First-principles data

| formula | space group | method | volume [Å³ per atom] |
|---|---|---|---|
| Li3Cr2ZrS6 | C2/m | DFT-r2SCAN | 16.9 |